## K₁₀GeP₄O₁₆ (P1)
r²SCAN+rVV10 results
ρ: 2.74 g/cc
cohesive energy of the solid: 4.73 eV atom⁻¹

## Al₂Fe₃MgSi₂N₈ (P4̄)
r2SCAN meta-GGA results
remark: the magnetic order is undecided
magnetic moment: 0.25 μ_B/atom

## Lu₃Ga₃Mo₂O₁₂ (lutetium gallium molybdenum oxide) (Ia3̄d)
r²SCAN+U results
ΔHf: -2.81 eV atom⁻¹

## CuCl3 (P-1)
r²SCAN+U+rVV10 results
ΔHf: -0.42 eV atom⁻¹